DFT results

tetragonal AlTi5Zn2 in I4/mmm, No. 139, niobium substitutional on titanium (Nb_Ti) (next to 4 Al and 8 Ti), site fraction 1/20 by PBEsol (remark: doubtful: it relaxed to a cell whose proportions differ from the given one's by over 8%) => substitutional energy 0.12 eV
monoclinic Fe3Ni2Pt4 in C2/m, No. 12 by optB88-vdW => net spin moment 1.27 μB per atom